Si₃Ge₂Sn (P3m1, trigonal), +3.6% equibiaxial strain in (0001) by GFN1-xTB (tight binding) → energy relative to the unstrained cell 23.67 meV/atom, mean in-plane stress, positive in tension 3.967 GPa
HfTaSn2S8, sheet, -1.5% biaxial strain in its plane by DFT (LDA) → density of states within about 0.2 eV of the Fermi level 0.131 states/eV per atom, energy relative to the unstrained cell 4.937 meV/atom, mean in-plane stress, positive in tension -1.480 N/m